Calculated properties

r2SCAN run on rhombohedral As₃Ga₄In₃P₄ in R3m, neutral antisite In on the As sublattice (next to 1 Ga and 3 In), 42-atom cell (remark: doubtful: the moment doesn't fit the electron count, so bands are partly filled on this k-mesh) finished: total spin magnetic moment of the cell = 0.667 μB, highest spin magnetic moment among all atomic sites = 0.074 μB
MACE-MPA-0 (machine-learned potential) run on trigonal Al₂Ga₃Y in P3̄m1 finished: compression modulus = 73 GPa